DFT results

[DFT-PBEsol] Sc2GeO (P63/mmc): average volume per atom = 14.6 Å³ per atom